Computed values

According to r²SCAN, CaBa3Li2Si2N6 in Cc has an E_f of -1.08 eV/atom.

According to r²SCAN, V4TaS8 in Cm has a magnetic moment per atom of 0.00 Bohr magnetons per atom.

According to r2SCAN+rVV10, CuNdLi2OSeS in P4/nmm has an E_f of -1.83 eV/atom.

At the r2SCAN+rVV10 level, the (023) surface of CuThCsPo3 in Cmcm shows an E_surf of 0.42 J/m2.

At the r²SCAN level, Ru2Tm3 in I4/mmm (remark: 4f moments left out) shows a magnetic moment per atom of 0.00 Bohr magnetons per atom.

At the r²SCAN level, TcPt14LiO16 in P-1 shows a theoretical density of 12.59 g/cc, an energy relative to the most stable decomposition products of 154 meV/atom and an energy of cohesion of 4.68 eV/atom.

At the r²SCAN level, the (11-26) surface of Ti3Sr4GeO12 in R-3m shows an ionisation energy of 5.96 eV.

According to r²SCAN, V15OsB16 in P-4m2 has a G of 238 GPa and a tensile modulus of 562 GPa.

At the HSEsol level, La2PN in R-3m shows a calculated Eg of 0.00 eV.

At the r²SCAN level, the (021) surface of Ti5Ba6OS15 in C2221 shows an E_surf of 0.46 J/m2.

At the r²SCAN level, Sn2CuNi in P-3m1 shows a magnetic moment per atom of 0.00 Bohr magnetons per atom.

At the r²SCAN level, Sc8B8N3Cl in P3m1 (remark: the magnetic order is undecided) shows a largest site-resolved magnetic moment of 0.22 μB, a Js of 0.02 T, a modulus of the electron spin polarization P(EF) of 3 % and an energy gain of the FM state over the most stable alternative spin configuration of 2 meV per magnetic atom.